Computed values

Compound, Space group, System, Theory, Lowest Γ-point phonon frequency excluding acoustic modes (imaginary reported as negative) [cm⁻¹]
4H-Ag, P63/mmc, -2.4% uniaxial strain along [11-20], LDA, 51.66
MgHfPd2, Fm-3m, -, GGA-PBEsol, 102.9